Relaxed structures from a DFT study of a vacancy of Sc next to interstitial H in Sc2O3 (Ia-3)

They can include metastable forms, forms that only their symmetry keeps from distorting, and reference structures, such as a clean host or a free molecule. Many lattices were held, and may come from another functional. Learned potentials proposed many of the starting structures, and made any amorphous part.

A supercell with the defect (1 H, 48 O and 31 Sc atoms), relaxed in r2SCAN:
80
Lattice="0 9.8337 0 0 0 -9.8337 -9.8337 0 0" pbc="T T T"
Sc -9.76 4.933 -9.793
Sc -7.388 7.726 -9.828
O -3.057 3.831 -9.292
O -8.424 6.198 -8.865
O -1.402 8.537 -8.869
O -6.31 1.267 -8.837
O -0.91 1.363 -8.512
O -8.869 3.515 -8.506
O -6.091 3.964 -8.451
O -3.97 6.273 -8.54
O -5.857 8.424 -8.544
O -3.633 0.998 -8.43
O -1.261 5.903 -8.405
O -8.534 8.866 -8.418
Sc -5.001 2.373 -7.658
Sc -9.824 7.383 -7.707
Sc -7.704 4.907 -7.358
Sc -7.05 9.805 -7.37
Sc -2.098 9.819 -7.365
Sc -2.73 5.004 -7.317
Sc -9.823 2.446 -7.006
Sc -4.921 7.375 -7.031
O -8.541 0.925 -6.275
O -3.933 3.555 -6.343
O -1.262 3.979 -6.296
O -6.203 5.862 -6.317
O -3.639 8.904 -6.312
O -5.869 1.394 -6.175
O -8.885 6.291 -6.195
O -0.949 8.44 -6.195
O -6.31 8.539 -5.855
O -1.388 1.283 -5.843
O -8.43 3.619 -5.84
O -3.52 6.218 -5.849
Sc -7.375 2.116 -4.911
Sc -2.433 2.814 -4.897
Sc -9.831 4.88 -4.86
Sc -4.938 4.918 -4.935
Sc -7.393 7.031 -4.908
Sc -2.468 7.741 -4.907
Sc -4.931 9.815 -4.891
Sc -0.031 9.799 -4.921
O -3.551 1.291 -3.991
O -6.314 3.624 -3.999
O -1.408 6.218 -3.983
O -8.46 8.571 -3.975
O -8.961 1.441 -3.623
O -1.011 3.568 -3.602
O -3.662 3.983 -3.571
O -5.863 6.302 -3.646
O -3.993 8.437 -3.635
O -6.25 0.939 -3.526
O -8.552 5.877 -3.521
O -1.306 8.88 -3.536
H -9.554 2.117 -3.231
Sc -4.931 2.453 -2.825
Sc -0.005 7.372 -2.798
Sc -2.129 4.93 -2.53
Sc -2.82 9.821 -2.452
Sc -7.752 0.027 -2.392
Sc -7.059 4.904 -2.447
Sc -4.929 7.383 -2.124
O -3.648 5.888 -1.439
O -6.222 8.888 -1.391
O -1.377 0.73 -1.284
O -4.021 1.359 -1.303
O -5.838 3.533 -1.311
O -0.945 6.24 -1.298
O -8.899 8.398 -1.28
O -8.477 4.142 -1.25
O -6.301 6.22 -0.94
O -3.561 8.529 -0.92
O -8.295 1.172 -0.842
O -1.939 3.824 -0.464
Sc -7.431 2.799 -0.059
Sc -4.956 4.977 -0.074
Sc -9.791 0.033 -0.024
Sc -2.41 1.86 -0.038
Sc -2.446 7.021 -0.005
Sc -4.964 9.823 -0.011

A supercell with the defect (1 H, 48 O and 31 Sc atoms), relaxed in HSE06:
80
Lattice="0 9.8337 0 0 0 -9.8337 -9.8337 0 0" pbc="T T T"
Sc -9.756 4.937 -9.791
Sc -7.386 7.724 -9.827
O -3.039 3.836 -9.312
O -8.422 6.199 -8.859
O -1.404 8.533 -8.86
O -6.308 1.265 -8.832
O -0.914 1.36 -8.51
O -8.867 3.519 -8.503
O -6.09 3.958 -8.455
O -3.967 6.268 -8.542
O -5.858 8.426 -8.543
O -3.635 1.004 -8.431
O -1.259 5.906 -8.407
O -8.534 8.86 -8.418
Sc -5.008 2.37 -7.655
Sc -9.825 7.383 -7.704
Sc -7.703 4.908 -7.358
Sc -7.054 9.803 -7.37
Sc -2.099 9.82 -7.363
Sc -2.728 5.002 -7.322
Sc -9.823 2.447 -7.008
Sc -4.92 7.374 -7.033
O -3.931 3.556 -6.35
O -8.541 0.928 -6.274
O -1.263 3.977 -6.297
O -6.202 5.864 -6.315
O -3.64 8.901 -6.31
O -5.873 1.391 -6.173
O -8.881 6.292 -6.195
O -0.951 8.443 -6.194
O -3.518 6.218 -5.855
O -6.309 8.538 -5.859
O -1.385 1.285 -5.845
O -8.432 3.619 -5.842
Sc -7.373 2.118 -4.912
Sc -2.433 2.814 -4.9
Sc -4.937 4.92 -4.936
Sc 0 4.883 -4.863
Sc -7.392 7.032 -4.908
Sc -2.468 7.741 -4.907
Sc -4.932 9.815 -4.891
Sc -0.031 9.799 -4.921
O -3.555 1.292 -3.989
O -6.31 3.624 -4
O -1.407 6.222 -3.979
O -8.461 8.572 -3.969
O -8.956 1.439 -3.629
O -1.017 3.576 -3.612
O -3.662 3.981 -3.576
O -5.865 6.301 -3.646
O -3.992 8.439 -3.636
O -6.253 0.943 -3.527
O -8.552 5.879 -3.524
O -1.307 8.878 -3.539
H -9.549 2.112 -3.242
Sc -4.931 2.453 -2.826
Sc -0.004 7.372 -2.797
Sc -2.132 4.932 -2.533
Sc -2.821 9.819 -2.452
Sc -7.751 0.027 -2.386
Sc -7.059 4.906 -2.447
Sc -4.929 7.383 -2.125
O -3.648 5.892 -1.441
O -6.223 8.885 -1.388
O -1.389 0.715 -1.269
O -4.021 1.355 -1.304
O -5.837 3.535 -1.314
O -0.948 6.237 -1.298
O -8.896 8.398 -1.279
O -8.464 4.153 -1.235
O -6.296 6.222 -0.943
O -3.566 8.526 -0.922
O -8.3 1.171 -0.839
O -1.947 3.821 -0.463
Sc -7.431 2.799 -0.058
Sc -4.953 4.975 -0.079
Sc -9.794 0.029 -0.021
Sc -2.412 1.857 -0.037
Sc -2.447 7.022 -0.005
Sc -4.965 9.822 -0.011

A supercell with the defect (1 H, 48 O and 31 Sc atoms), relaxed in PBEsol:
80
Lattice="0 9.8337 0 0 0 -9.8337 -9.8337 0 0" pbc="T T T"
Sc -9.754 4.937 -9.789
Sc -7.387 7.731 -9.829
O -3.05 3.84 -9.303
O -8.424 6.198 -8.86
O -1.402 8.533 -8.86
O -6.308 1.262 -8.834
O -0.912 1.359 -8.511
O -8.866 3.519 -8.504
O -6.091 3.957 -8.454
O -3.968 6.272 -8.54
O -5.857 8.424 -8.544
O -3.635 1 -8.431
O -1.261 5.905 -8.407
O -8.533 8.858 -8.42
Sc -5.005 2.366 -7.658
Sc -9.825 7.382 -7.71
Sc -7.708 4.907 -7.356
Sc -7.046 9.8 -7.372
Sc -2.094 9.818 -7.365
Sc -2.734 5.005 -7.317
Sc -9.822 2.444 -7.003
Sc -4.92 7.375 -7.027
O -8.541 0.925 -6.281
O -3.93 3.556 -6.344
O -1.262 3.977 -6.293
O -6.202 5.863 -6.314
O -3.639 8.901 -6.308
O -5.871 1.387 -6.175
O -8.881 6.288 -6.196
O -0.951 8.441 -6.195
O -3.52 6.218 -5.852
O -6.308 8.536 -5.858
O -1.385 1.284 -5.845
O -8.433 3.617 -5.841
Sc -7.375 2.11 -4.915
Sc -2.434 2.817 -4.902
Sc -9.83 4.882 -4.863
Sc -4.937 4.917 -4.936
Sc -7.392 7.026 -4.907
Sc -2.468 7.746 -4.907
Sc -4.931 9.812 -4.89
Sc -0.029 9.797 -4.923
O -3.555 1.29 -3.991
O -6.308 3.622 -4.003
O -1.406 6.215 -3.982
O -8.461 8.572 -3.972
O -8.963 1.445 -3.634
O -1.005 3.561 -3.606
O -3.657 3.981 -3.575
O -5.862 6.298 -3.646
O -3.993 8.437 -3.635
O -6.253 0.94 -3.529
O -8.55 5.878 -3.525
O -1.307 8.876 -3.54
H -9.583 2.153 -3.294
Sc -4.93 2.451 -2.833
Sc -0.003 7.374 -2.803
Sc -2.125 4.933 -2.534
Sc -7.759 0.033 -2.387
Sc -7.047 4.905 -2.448
Sc -2.829 9.817 -2.45
Sc -4.929 7.382 -2.118
O -3.646 5.889 -1.437
O -6.225 8.888 -1.388
O -1.389 0.705 -1.27
O -4.023 1.354 -1.307
O -5.835 3.537 -1.315
O -0.946 6.239 -1.299
O -8.898 8.403 -1.281
O -8.462 4.156 -1.238
O -6.296 6.221 -0.942
O -3.566 8.524 -0.92
O -8.299 1.175 -0.836
O -1.937 3.822 -0.463
Sc -7.428 2.807 -0.057
Sc -4.954 4.976 -0.076
Sc -9.793 0.031 -0.019
Sc -2.413 1.858 -0.036
Sc -2.446 7.015 -0.004
Sc -4.965 9.822 -0.011

A supercell with the defect (1 H, 48 O and 31 Sc atoms), relaxed in RPBE:
80
Lattice="0 9.8337 0 0 0 -9.8337 -9.8337 0 0" pbc="T T T"
Sc -9.756 4.925 -9.799
Sc -7.388 7.729 -9.829
O -3.056 3.829 -9.289
O -8.412 6.191 -8.87
O -1.412 8.541 -8.872
O -6.317 1.266 -8.841
O -0.904 1.371 -8.516
O -8.869 3.506 -8.51
O -3.971 6.28 -8.544
O -5.851 8.418 -8.55
O -3.633 0.998 -8.427
O -6.084 3.969 -8.443
O -1.254 5.899 -8.397
O -8.538 8.868 -8.412
Sc -4.997 2.375 -7.66
Sc -9.822 7.381 -7.706
Sc -7.701 4.905 -7.359
Sc -7.05 9.807 -7.371
Sc -2.098 9.819 -7.366
Sc -2.728 5.002 -7.315
Sc -9.822 2.445 -7.005
Sc -4.92 7.375 -7.032
O -8.546 0.921 -6.28
O -3.927 3.546 -6.338
O -1.255 3.981 -6.292
O -6.198 5.859 -6.324
O -3.643 8.907 -6.321
O -5.866 1.404 -6.17
O -8.888 6.295 -6.19
O -0.944 8.433 -6.19
O -6.319 8.543 -5.854
O -1.397 1.281 -5.84
O -8.421 3.62 -5.836
O -3.512 6.214 -5.845
Sc -7.38 2.113 -4.907
Sc -2.429 2.813 -4.891
Sc -9.826 4.872 -4.851
Sc -4.936 4.917 -4.935
Sc -7.393 7.032 -4.908
Sc -2.467 7.739 -4.907
Sc -4.932 9.814 -4.892
Sc -0.032 9.803 -4.916
O -3.544 1.288 -3.995
O -6.32 3.627 -4.003
O -1.415 6.205 -3.986
O -8.451 8.58 -3.976
O -8.977 1.463 -3.613
O -0.992 3.539 -3.576
O -3.66 3.984 -3.56
O -5.859 6.307 -3.65
O -3.996 8.43 -3.64
O -6.251 0.936 -3.517
O -8.554 5.876 -3.512
O -1.303 8.877 -3.527
H -9.587 2.155 -3.254
Sc -4.931 2.452 -2.827
Sc -0.006 7.371 -2.798
Sc -2.122 4.921 -2.524
Sc -2.817 9.825 -2.453
Sc -7.76 0.034 -2.391
Sc -7.063 4.896 -2.446
Sc -4.929 7.383 -2.125
O -3.65 5.886 -1.448
O -6.221 8.892 -1.4
O -1.359 0.753 -1.311
O -4.024 1.368 -1.303
O -5.838 3.523 -1.307
O -8.502 4.117 -1.277
O -0.939 6.246 -1.295
O -8.907 8.393 -1.276
O -6.313 6.214 -0.94
O -3.55 8.535 -0.917
O -8.302 1.176 -0.84
O -1.929 3.822 -0.467
Sc -7.434 2.797 -0.062
Sc -4.958 4.977 -0.074
Sc -9.796 0.036 -0.027
Sc -2.405 1.859 -0.044
Sc -2.445 7.02 -0.006
Sc -4.963 9.825 -0.012
